DFT results

| Compound | Space group | System | Functional | Remark | Result |
|---|---|---|---|---|---|
| rearranged form of amorphous Al2O3 with F | - | one impact of a neutral 50 eV Ar atom, incident along the normal, aimed at a point 0.1 Å from the highest Al atom, on a line that passes 0.84 Å from F 1.3 Å above the top and 0.10 Å from Al at the top, slab at 0 K, depths below the host's highest atom, negative above it | r²SCAN molecular dynamics | one trajectory, not a mean; a learned potential made the glass | distance from the impinging particle to its closest neighbor after 36.5 fs of simulation time 2.04 Å; distance from the impinging particle to its closest neighbor after 51.8 fs of simulation time 2.22 Å; distance from the impinging particle to its closest neighbor after 70.7 fs of simulation time 2.17 Å; distance from the impinging particle to its closest neighbor after 116 fs of simulation time 3.49 Å; distance from the impinging particle to its closest neighbor after 138 fs of simulation time 3.83 Å |
| uncovered, distorted (100) face of TaN in its cubic phase | - | Cl atom (bonded to Ti, and to Ta of the surface; one of 4 alike) of intact adsorbed TiCl4, adsorbed at an areal density of 0.65/nm² | PBEsol ΔSCF on r²SCAN+rVV10 geometries | its lab check passed, but had no case like this; the thin slab distorts; the surface is metastable, as it has a lower form; the slab is probably too thin, so it may be 0.4 eV off | Cl 2p3/2 core-level binding energy relative to E$_{F}$ (calibrated against one experimental peak) 199.41 eV |
| reaction Ni(dmap)2* → Ni(CH3N(CH3)CH2C(CH3)O)(dmap)* + H* on Al/Ni-terminated NiAl(110) precovered with 4.9 C2H5 per nm² | - | 1.64 nm² cell, dmap: 1-dimethylamino-2-propoxide | harmonic transition-state theory on RPBE//rev-vdW-DF2 | the barrier may be too high, as the path starts above the reactants' lowest state; may be too fast, as any rise to the separated fragments isn't counted; the reactant is unbound in this method, so this means little | 200 °C forward rate constant, log10(k/s⁻¹) -11.7; 300 °C forward rate constant, log10(k/s⁻¹) -7.4; 400 °C forward rate constant, log10(k/s⁻¹) -4.4 |
| SnO | P4/nmm | litharge structure, in tension along [001], other stresses relaxed | r²SCAN+rVV10 | on a k-mesh that may miss the band edges | calculated E$_{g}$ at 0% strain in tension 0.00 eV; calculated E$_{g}$ at 1% strain in tension 0.10 eV; calculated E$_{g}$ at 2.5% strain in tension 0.17 eV; calculated E$_{g}$ at 5% strain in tension 0.32 eV; calculated E$_{g}$ at 5.6% strain in tension 0.37 eV; calculated E$_{g}$ at 6.2% strain in tension 0.41 eV |
| ZrO$_{2}$:(Mg,Ta) in the polar Pca2₁ phase, on 6.25% and 12.5% of cation sites respectively | - | zero stress, single Zr$_{26}$Ta$_{4}$Mg$_{2}$O$_{64}$ SQS, lowest-energy unconstrained switching path found, 32 f.u. reversed | HSE06 on r²SCAN+rVV10 geometries | not checked against measurements | polarization reversal barrier 33.9 meV per formula unit |
| bare RuAl(110) | - | ordered monolayer of the thiol C6H5F9S (R-SH → RS* + ½ H2, R = 1H,1H,2H,2H-perfluorohexyl), 3.19 molecules per nm², 2 per cell | rev-vdW-DF2 | this kind of calculation missed its lab check; r2SCAN+rVV10's magnetism here may be an artefact; such tilts were far too large | mean polar angle of the tail axes w.r.t. the surface normal 44 degrees |
| SiH2I adsorbed on Si-terminated CoSi2(111) precovered with 1.3 iPr-amd per nm² | - | 1.49 nm² cell, iPr-amd: N,N'-diisopropylacetamidinate | RPBE//rev-vdW-DF2 | the same calculation in rev-vdW-DF2 missed its lab check on clean surfaces | formation energy relative to SiH$_{4}$(g), HI(g) and H$_{2}$(g) -0.30 eV |
| Al vacancy near the interface of SiO$_{2}$ on polar Al$_{0.25}$Ga$_{0.75}$N surfaces | - | 5.8 Å deep in Al$_{0.25}$Ga$_{0.75}$N, measured from interface 1 (metal-polar (0001) face of Al$_{0.25}$Ga$_{0.75}$N against SiO$_{2}$), 4 N neighbours | r²SCAN | one site in one model; shallow levels aren't counted; the defect moves or rebonds away from this site | preferred charge state in the p-type limit (Fermi level at the Al$_{0.25}$Ga$_{0.75}$N VBM) 3 e; stable charge state at the CBM of Al$_{0.25}$Ga$_{0.75}$N -3 e |